hydroxyl-terminated monoclinic HfO2 (-111) (terminal OH: 2.3 nm⁻², bridging OH: 2.3 nm⁻², H2O: 2.3 nm⁻²), surface Hf atom (bonded to 6 O, and to Cl of the adsorbate; 2.4 Å below the adsorbate-free surface's top heavy atom) beside reacted HCl (split into Cl (on Hf) and H (on O)), coverage 0.76 × 10¹⁴ cm⁻²; PBEsol ΔSCF on r²SCAN+rVV10 geometries (remark: its lab check passed, but had no case like this; its calibration, in a metal, may not carry over; other products may be lower; less sure for a transition metal in a compound); core-level Hf 4f7/2 binding energy (from the vacuum level of the adsorbate-free surface, calibrated to one measured line): 20.72 eV
C-type (bixbyite) In2O3(111) without adsorbates, Hf atom (bonded to 4 Cl, and to O of the surface) of intact adsorbed HfCl4, coverage 0.56 × 10¹⁴ cm⁻²; PBEsol ΔSCF on r²SCAN+rVV10 geometries (remark: its lab check passed, but had no case like this; partly dissociated, with a bond stretched by over 18%; its calibration, in a metal, may not carry over; at best metastable, as a reacted form is lower; less sure for a transition metal in a compound); core-level Hf 4f7/2 binding energy (from the vacuum level of the adsorbate-free surface, calibrated to one measured line): 21.61 eV
clean β-Si3N4(0001) slab, Hf atom (bonded to 3 N and C, and to 3 N of the surface) of intact adsorbed HfCp(NMe2)3, coverage 0.67 × 10¹⁴ cm⁻²; r²SCAN ΔSCF on r²SCAN+rVV10 geometries (remark: its lab check passed, but had no case like this; the surface is metastable, as it has a lower form; partly dissociated, with a bond stretched by over 18%; its calibration, in a metal, may not carry over; at best metastable, as a reacted form is lower; less sure, as electrons probably drifted into a level that the hole pulls down; less sure for a transition metal in a compound); core-level Hf 4f7/2 binding energy (from the vacuum level of the adsorbate-free surface, calibrated to one measured line): 22.22 eV
bare 4H-SiC(11-20), Hf atom (bonded to 4 N, and to C of the surface) of intact adsorbed Hf(NMe2)4, coverage 0.93 per nm²; r²SCAN ΔSCF on r²SCAN+rVV10 geometries (remark: its lab check passed, but had no case like this; partly dissociated, with a bond stretched by over 18%; its calibration, in a metal, may not carry over; less sure, as electrons probably drifted into a level that the hole pulls down; less sure for a transition metal in a compound); core-level Hf 4f7/2 binding energy (from the vacuum level of the adsorbate-free surface, calibrated to one measured line): 22.30 eV
C-type (bixbyite) Y2O3(111) without adsorbates, Hf atom (in Cl3Hf; bonded to 3 Cl, and to 3 O of the surface) of reacted HfCl4 (split into Cl3Hf (on O and Y) and Cl (on Y)), coverage 0.52 × 10¹⁴ cm⁻²; HSE06 ΔSCF on r²SCAN+rVV10 geometries (remark: its lab check passed, but had no case like this; its calibration, in a metal, may not carry over; other products may be lower; less sure for a transition metal in a compound); core-level Hf 4f7/2 binding energy (from the vacuum level of the adsorbate-free surface, calibrated to one measured line): 20.93 eV
bare, unpassivated (10-10) AlN, Hf atom (in C9H24HfN3; bonded to 3 N, and to 2 N of the surface) of reacted Hf(NEtMe)4 (split into C9H24HfN3 (on Al and N) and C3H8N (on Al)), coverage 0.59 × 10¹⁴ cm⁻²; PBEsol ΔSCF on r²SCAN+rVV10 geometries (remark: its lab check passed, but had no case like this; its calibration, in a metal, may not carry over; other products may be lower; less sure for a transition metal in a compound); core-level Hf 4f7/2 binding energy (from the vacuum level of the adsorbate-free surface, calibrated to one measured line): 20.96 eV
α-cristobalite SiO2(101) surface with 4.9 single silanol groups per nm², Hf atom (in C2H3Cl2HfO2; bonded to 2 O and 2 Cl, and to 2 O of the surface) of the adsorbed product of the step O-HfCl3* + AcOH → O-HfCl2(OAc)* + HCl (earlier: HfCl4 binds at O-H and loses Cl as HCl), coverage 0.61 × 10¹⁴ cm⁻²; PBEsol ΔSCF on r²SCAN+rVV10 geometries (remark: its lab check passed, but had no case like this; its calibration, in a metal, may not carry over; the product may have lower forms; less sure for a transition metal in a compound); core-level Hf 4f7/2 binding energy (from the vacuum level of the adsorbate-free surface, calibrated to one measured line): 22.82 eV